Calculated properties

At the HSE06 on r2SCAN geometries level, an O atom (bonded to 3 In and 1 Zn at 1.91 to 2.25 Å) in amorphous In-Ga-Zn oxide (In:Ga:Zn = 4:2:3) (defect-free, quenched sample 1) (remark: such values missed their lab check; a learned potential made the glass) shows a nuclear quadrupole coupling constant C_Q of ¹⁷O of -2.58 MHz.